{"compound": "Tl2SrTe2", "space_group": "P4/nmm, no. 129", "method": "optB86b-vdW", "formation energy [eV per atom]": -0.83}
{"compound": "NaLi12Cu5Sn6", "space_group": "P3m1, no. 156", "method": "r²SCAN", "formation energy [eV per atom]": -0.30}
{"compound": "KZnZrF7", "space_group": "Cmcm, no. 63", "method": "r²SCAN", "formation energy [eV per atom]": -3.45}
{"compound": "Sr2MnTiO6", "space_group": "P4/mmm, no. 123", "method": "r²SCAN", "formation energy [eV per atom]": -3.04}
{"compound": "Mn5Si", "space_group": "C2/m, no. 12", "method": "r²SCAN", "formation energy [eV per atom]": -0.13}
{"compound": "Pt5PbBi", "space_group": "I4/mmm, no. 139", "method": "LDA", "formation energy [eV per atom]": -0.10}
{"compound": "CoNi3Pt2", "space_group": "Pm, no. 6", "method": "r²SCAN", "formation energy [eV per atom]": -0.07}
{"compound": "MgRh2Ge2", "space_group": "P-3m1, no. 164", "method": "HSE06", "formation energy [eV per atom]": -0.60}
{"compound": "Ba5Ga2", "space_group": "Ibam", "method": "r²SCAN+rVV10", "formation energy [eV per atom]": -0.28}
{"compound": "Zn3Mn2Ta6O20", "space_group": "P1, no. 1", "method": "r²SCAN+U", "formation energy [eV per atom]": -2.75}
{"compound": "CsRbSc4Hf6N12", "space_group": "Pmma, no. 51", "method": "r²SCAN", "formation energy [eV per atom]": -1.82}
{"compound": "Ba2Zr2SeS5", "space_group": "Pmc21, no. 26", "method": "r²SCAN+rVV10", "formation energy [eV per atom]": -2.12}